Crystal; Space group; Theory; Result
Ga2Al3B3O12; P21/c; DFT-r2SCAN; volume 8.5 Å³ per atom
LuIrGe; Pnma; DFT-r2SCAN; formation energy -1.01 eV per atom